When ZnIn3V4O16 (P2/m) is calculated with r2SCAN+U, the crystallographic density D_x is 4.55 g cm⁻³, the E_compound − E_competing phases is 66 meV atom⁻¹ and the DOS(E_F) is 0.29 per eV per atom. We ran r²SCAN on K5Mo4SbO16 (C2/c) and found that its ΔH_f is -2.17 eV atom⁻¹. We ran r2SCAN+U on orthorhombic chromium titanium oxide (CrTi23O48) (Pmmm, orthorhombic) and found that its largest atomic magnetic moment is 1.75 μB, its saturation magnetisation μ_0M_s is 0.00 T and its magnetic energy difference ΔE = E_other − E_FM (lowest-energy other order) is -2 meV per magnetic atom. When Bi2Se2S (Pnma) is calculated with r²SCAN, the ion-clamped dielectric constant (r²SCAN) is 13.57. We ran r2SCAN+U on VSi2O6 (P-1) and found that its modulus of rigidity (G) is 30 GPa and its Young's modulus is 74 GPa. When orthorhombic Cu2GeTeSe2 (Imm2, orthorhombic) is calculated with r²SCAN, the bulk modulus K is 63 GPa. We ran r²SCAN on a (1 1 0) slab of cubic niobium oxide (Nb9O) (Im-3m, cubic) and found that its work function φ is 4.35 eV. We ran r²SCAN on monoclinic magnesium zinc gallium selenide (Mg8Zn3GaSe12) (Cm, monoclinic) and found that its calculated energy band gap is 0.79 eV.